DFT results

Within DFT (LDA), molybdenum diphosphide (Cmc2₁) (under 6 GPa) is found to have a near-Fermi-level density of states (DOS, window half-width ≈ 0.2 eV) of 0.157 states/eV per atom.
Within DFT-PBEsol, Ni₃Mn₃Fe (R3m) (+1.6% [0001] uniaxial strain, lateral dimensions fixed) is found to have a near-Fermi-level density of states (DOS, window half-width ≈ 0.2 eV) of 1.548 states/eV per atom, an E_strain of 4.141 meV per atom and a uniaxial stress σ (positive in tension) of 7.805 GPa.
Within AM05, PtLaCd₂ (Cmcm) is found to have a near-Fermi-level density of states (DOS, window half-width ≈ 0.2 eV) of 0.430 states/eV per atom.
Within WC, Al₃CuAg₂Mo₂ (P4mm) is found to have a near-Fermi-level density of states (DOS, window half-width ≈ 0.2 eV) of 0.522 states/eV per atom.
Within r2SCAN+D4, AlIn₂As₂Sb (P-3m1) (biaxially strained by -1.5% in the (0001) plane) is found to have a near-Fermi-level density of states (DOS, window half-width ≈ 0.2 eV) of 0.390 states/eV per atom, an E_strain of 3.741 meV per atom and an average in-plane stress (σ_xx + σ_yy)/2 (tensile > 0) of -1.800 GPa.
AlCu₇ (I4/mmm) was studied in DFT-HSE06, where its near-Fermi-level density of states (DOS, window half-width ≈ 0.2 eV) equals 0.204 states/eV per atom.
Al4Se3S2 (C2/m) was studied in DFT-r2SCAN, where its near-Fermi-level density of states (DOS, window half-width ≈ 0.2 eV) equals 0.209 states/eV per atom.
Within DFT-r2SCAN, Zn2InP2 (I4/mmm) is found to have a near-Fermi-level density of states (DOS, window half-width ≈ 0.2 eV) of 0.366 states/eV per atom.
Within DFT-PBEsol, AlPd₆Ta (P4/mmm) (under uniaxial strain of +2% in the [001] direction) is found to have a near-Fermi-level density of states (DOS, window half-width ≈ 0.2 eV) of 0.117 states/eV per atom, an E_strain of 3.630 meV per atom and a uniaxial stress σ (positive in tension) of 4.049 GPa.
Within PBEsol+D3(BJ), delta-SnAu is found to have a near-Fermi-level density of states (DOS, window half-width ≈ 0.2 eV) of 0.323 states/eV per atom and a ⟨v_F⟩ of 11.61 10⁵ m/s.
Cu3Au-type Pt₃Hf was studied in vdW-DF-cx, where its near-Fermi-level density of states (DOS, window half-width ≈ 0.2 eV) equals 0.074 states/eV per atom, its Hill shear modulus equals 121.3 GPa, its Hill Young's modulus E_H equals 313.8 GPa, its single-crystal elastic constant C11 equals 378.8 GPa, its single-crystal elastic constant C12 equals 190.1 GPa and its single-crystal elastic constant C44 equals 143.5 GPa.
Within DFT-r2SCAN, D019 GaFe₃ (remark: doubtful: the average over energy may be far from the value at the Fermi level itself, and can even change the other way) is found to have a near-Fermi-level density of states (DOS, window half-width ≈ 0.2 eV) of 0.501 states/eV per atom.